{"formula": "the gas-phase protolysis MgCp2 + N2H4 → Mg(NH2NH)Cp + CpH", "xc": "ωB97M-V//ωB97X-D3(BJ)", "remark": "this method missed its lab check on activation energies; the saddle lies below the separated products", "ΔH‡(298 K) relative to separated reactants on the singlet surface [kJ mol⁻¹]": 67.5}
{"formula": "protonolysis reaction MoHCl4(g) + H2(g) → MoH2Cl3(g) + HCl(g)", "xc": "r2SCAN-D4//ωB97X-D3(BJ)", "remark": "the same calculation in ωB97M-V missed its lab check on activation energies; a lower saddle may exist", "H(TS) − H(separated reactants) at 298 K on the doublet (S = 1/2) surface [kJ mol⁻¹]": 85.3}
{"formula": "silyl-transfer reaction NiCl2 + SiHCl3 → Ni(SiCl3)Cl + HCl in the gas phase", "xc": "ωB97M-V//ωB97X-D3(BJ)", "remark": "not checked against measurements", "ΔH‡ (298 K, triplet path, vs. separated reactants) [kJ mol⁻¹]": 115.4}
{"formula": "the gas-phase oxidative addition IrH(PF3)3 + CH3CH2I → IrH(C2H5)I(PF3)3", "xc": "PW6B95-D3(BJ)//ωB97X-D3(BJ)", "remark": "the same calculation in ωB97M-V missed its lab check on activation energies; backside and radical paths weren't searched", "ΔH‡(298 K) relative to separated reactants on the singlet surface [kJ mol⁻¹]": 60.7}
{"formula": "protonolysis reaction Mo(OH)3Cl2(g) + H2O(g) → Mo(OH)4Cl(g) + HCl(g)", "xc": "CCSD(T)//ωB97X-D3(BJ)", "remark": "the same calculation in ωB97M-V missed its lab check on activation energies; its basis overbinds saddles with such heavy atoms, so the barrier is probably too low", "H(TS) − H(separated reactants) at 298 K on the doublet (S = 1/2) surface [kJ mol⁻¹]": 18.4}
{"formula": "protonolysis reaction MoCl3F3(g) + HCl(g) → MoCl4F2(g) + HF(g)", "xc": "CCSD(T)//ωB97X-D3(BJ)", "remark": "the same calculation in ωB97M-V missed its lab check on activation energies; its basis overbinds saddles with such heavy atoms, so the barrier is probably too low", "ΔH‡(298 K) relative to separated reactants on the singlet surface [kJ mol⁻¹]": 76.8}
{"formula": "protonolysis reaction Ti(OH)3I(g) + H2O(g) → Ti(OH)4(g) + HI(g)", "xc": "CCSD(T)//ωB97X-D3(BJ)", "remark": "the same calculation in ωB97M-V missed its lab check on activation energies; the saddle lies below the separated products; its basis overbinds saddles with such heavy atoms, so the barrier is probably too low", "ΔH‡(298 K) relative to separated reactants on the singlet surface [kJ mol⁻¹]": 16.0}
{"formula": "CpNiNO + HCOOH → Ni(HCOO)(NO) + CpH (gas phase)", "xc": "r2SCAN-D4//ωB97X-D3(BJ)", "remark": "the same calculation in ωB97M-V missed its lab check on activation energies; the saddle lies below the separated products; spin-contaminated; part of the path wasn't followed, so the barrier may be higher", "ΔH‡(298 K) relative to separated reactants on the singlet surface [kJ mol⁻¹]": 81.0}
{"formula": "gas-phase formation of SiH(CH2CH3)3 and Zn(C2H5)(CH3) from SiH(CH2CH3)2(CH3) and Zn(C2H5)2 via ligand exchange", "xc": "r2SCAN-D4//ωB97X-D3(BJ)", "remark": "not checked against measurements", "ΔH‡(298 K) relative to separated reactants on the singlet surface [kJ mol⁻¹]": 168.3}
{"formula": "gas-phase proton-transfer ligand exchange between WOCl4 and CH3C(O)OH forming WO(CH3C(O)O)Cl3 + HCl", "xc": "PW6B95-D3(BJ)//ωB97X-D3(BJ)", "remark": "the same calculation in ωB97M-V missed its lab check on activation energies", "ΔH‡(298 K) relative to separated reactants on the singlet surface [kJ mol⁻¹]": -13.7}
{"formula": "gas-phase formation of GaF2I and SiH2FI from GaF3 and SiH2I2 via ligand exchange", "xc": "CCSD(T)//ωB97X-D3(BJ)", "remark": "not checked against measurements; its basis overbinds saddles with such heavy atoms, so the barrier is probably too low", "ΔH‡(298 K) relative to separated reactants on the singlet surface [kJ mol⁻¹]": -40.2}
{"formula": "abstraction reaction H + Cu(Me-amd) → H2 + Cu(CH3NC(CH2)NCH3) (gas phase)", "case": "Me-amd: N,N'-dimethylacetamidinate", "xc": "PW6B95-D3(BJ)//ωB97X-D3(BJ)", "remark": "the same calculation in ωB97M-V missed its lab check on activation energies", "H(TS) − H(separated reactants) at 298 K on the doublet (S = 1/2) surface [kJ mol⁻¹]": 21.4}
{"formula": "protonolysis reaction WF6(g) + CH3CH2OH(g) → W(CH3CH2O)F5(g) + HF(g)", "xc": "ωB97M-V//ωB97X-D3(BJ)", "remark": "this method missed its lab check on activation energies", "ΔH‡(298 K) relative to separated reactants on the singlet surface [kJ mol⁻¹]": 50.0}
{"formula": "gas-phase formation of MoH2(O)2 and SiH3I from MoH(O)2I and SiH4 via ligand exchange", "xc": "PBE0-D3(BJ)//ωB97X-D3(BJ)", "remark": "not checked against measurements; the saddle lies below the separated products", "ΔH‡(298 K) relative to separated reactants on the singlet surface [kJ mol⁻¹]": 66.3}
{"formula": "protonolysis reaction SiH2I2(g) + (CH3)2NNH2(g) → SiHI2NHN(CH3)2(g) + H2(g)", "xc": "PBE0-D3(BJ)//ωB97X-D3(BJ)", "remark": "the same calculation in ωB97M-V missed its lab check on activation energies", "ΔH‡(298 K) relative to separated reactants on the singlet surface [kJ mol⁻¹]": 121.2}
{"formula": "insertion TiBr4(g) + GeH2(g) → Ti(GeH2Br)Br3(g)", "xc": "ωB97M-V//ωB97X-D3(BJ)", "remark": "this method missed its lab check on activation energies", "ΔH‡(298 K) relative to separated reactants on the singlet surface [kJ mol⁻¹]": -25.0}